{"compound": "Pt(MeCp)Me3 adsorbed on bare Cu(100)", "system": "coverage 0.99 per nm², intact", "method": "r²SCAN+rVV10", "remark": "partly dissociated, with a bond stretched by over 18%", "minimum Pt-Cu distance between adsorbate Pt and surface Cu [Å]": 2.61, "minimum C-Cu distance between adsorbate C and surface Cu [Å]": 2.17, "largest adsorption-induced change in Pt-C bond length [Å]": 2.186, "largest C-C bond length change, adsorbed minus free molecule [Å]": 0.066, "largest adsorption-induced change in C-H bond length [Å]": 0.018}